Simulation summary

| Formula | Symmetry | Case | Theory | Remark | Result |
|---|---|---|---|---|---|
| the reaction Al(N(CH3)2)F2* → Al(N(CH3)2)F* + F* on Al/Ir-terminated IrAl(110) | - | - | rev-vdW-DF2 | this method puts whole depositions too far uphill | energy of reaction with all species adsorbed separately 0.75 eV |
| alpha-Si3N4 | P31c | interstitial B | r²SCAN with HSE06 band edges | a lower state may be missing; a charge may not be stable; the host's gap may be too narrow | (-1/-2) charge transition level above the VBM 4.04 eV; (-1/-2) charge transition level below the CBM 2.09 eV; (-2/-3) charge transition level above the VBM 4.16 eV; (-2/-3) charge transition level below the CBM 1.97 eV |
| cubic TiN | #225 | interstitial boron (B(i)) diffusion | RPBE + harmonic transition-state theory on rescaled r²SCAN geometries and vibrations | not checked against measurements; most of the impurity would be trapped at vacancies, so a measured diffusivity would be lower | common logarithm of the diffusion constant in m² s⁻¹ at 100 °C -21.2; common logarithm of the diffusion constant in m² s⁻¹ at 400 °C -14.9; common logarithm of the diffusion constant in m² s⁻¹ at 800 °C -11.9; diffusion activation energy Q (from the slope of the Arrhenius plot at 400 °C) 1.06 eV; log10 of the diffusion pre-exponential factor D_0 (m²/s) at 400 °C -6.9 |
| Cl at the Σ3 (112)[1-10] symmetric tilt grain boundary (coherent twin) in bcc Mo | - | substituting for Mo, 2.74 solute atoms per nm² | LAK + Landauer transport | the same calculation in r2SCAN missed its lab check on pure metals' clean boundaries | change in specific resistance relative to the clean grain boundary 0.294 fΩ m²; RA 0.960 fΩ m²; ⟨R⟩, average electron reflection probability 52.6 %; areal Landauer conductance 0.5474 ×10¹⁵ S/m² |
| Mo_2 cluster adsorbed on Co(0001) | - | lowest-energy flat-lying configuration | RPBE | - | shortest Mo-Mo distance in the cluster 2.10 angstrom; shortest interatomic distance to Co in the surface 2.44 angstrom; Bader net charge on the supported cluster (positive = electron-deficient) 0.42 e; net Hirshfeld spin moment of the cluster 0.1 μ_B; adhesion energy relative to the free cluster frozen in its supported geometry (positive = bound) 4.39 eV |
| B19 MoRh | Pmma | - | RPBE | not checked against measurements; the phonons aren't converged; the lattice has imaginary phonons at 295 K in one or more functionals | total EPC strength λ 0.569; λ_tr (∥ a) 0.591; b-axis transport EPC constant 0.618; transport electron-phonon coupling constant λ_tr along c 0.476; ω_log 18.2 meV |
| hydrogenated amorphous silicon carbonitride (a-SiCN:H, 21 at.% H, Si46N32C26H28 cell) | - | reaction Si-C + HF → Si-F + H-C of one molecule with one Si-C bond, for cleavage of one typical Si–C bond of length 1.91 Å, Si center bound to 2 N and 2 C, departing C bound to 4 Si, angles at C of 98°, 118° and 137° to the bond | r²SCAN on r²SCAN+rVV10 geometries | the same calculation in r2SCAN+rVV10 missed its lab check on reaction energies; the glass is a bond-switching model; other bonds change too; this glass's gap and easiest reactions may be those of defects | reaction energy relative to the gas-phase molecule and the pristine glass (negative = exothermic) -0.29 eV |
| Cl substituting for Al at the Σ3 (112)[1-10] symmetric tilt grain boundary in CsCl-type RuAl | - | 4.59 solute atoms per nm² | DFT (r2SCAN) | - | shortest chlorine-ruthenium distance 2.34 angstrom; shortest chlorine-aluminum distance 2.91 angstrom; Cl solute Bader net charge -0.56 e; change in grain boundary normal expansion with respect to the clean boundary 0.07 angstrom |
| PtSi | Pnma | (001) surface, outer planes as cut: Si/Pt/Pt/Si at depths of 0.0/0.7/1.3/2.0 Å, axes: 5.7 × 3.6 × 6.0 Å | r²SCAN+rVV10//rev-vdW-DF2 | not checked against measurements | surface energy σ 1.91 J/m2 |
| amorphous InGaZnO4 of low density (4.75 g/cm³) | - | O atom (neighbours Ga at 1.84 Å (which has 4 O), Ga at 1.88 Å (4 O), In at 2.25 Å (4 O)), defect-free, quenched sample 3 | DFT (r2SCAN) | not checked against measurements; a learned potential made the glass | initial-state O 1s core-level binding energy shift relative to the O average in the defect-free film 0.55 eV |
| neutral loss of C2H4 on electron ionization of gaseous InF3(C2H4) (products: InF3⁺ + C2H4 + 2 e⁻) | - | - | CCSD(T)//ωB97X-D3(BJ) | not checked against measurements | thermochemical threshold at 0 K 13.99 eV |
| aqueous conversion of [VO2(C2O4)(H2O)]⁻ (distorted trigonal bipyramidal, singlet, ligand bound by 2 carboxyl O) to [VO2(C2O4)(H2O)2]⁻ (octahedral, singlet, ligand bound by 2 carboxyl O) | - | balanced by liquid water; ligand, in any protonation state: oxalate | PBE0-D3(BJ)/SMD//B3LYP-D4 with no outer waters | not checked against measurements | standard Gibbs free energy change at 25 °C 24.9 kJ mol⁻¹ |